DFT results

compound  system  method  remark  result
gas-phase reaction SiH3OC(CF3)(CHC(CF3)(O)) → Hhfac + SiH2  Hhfac: hexafluoroacetylacetone (enol)  CCSD(T)//PBE0-D3(BJ)  not checked against measurements  reaction enthalpy at 298 K 278.1 kJ/mol
electron-induced heterolytic dissociation Ir(SiH3)(CO)2 → Ir(CO)2⁻ + SiH3⁺ in the gas phase  -  B2GP-PLYP-D3(BJ)//ωB97X-D3(BJ)  not checked against measurements  thermochemical threshold energy at 0 K 8.67 eV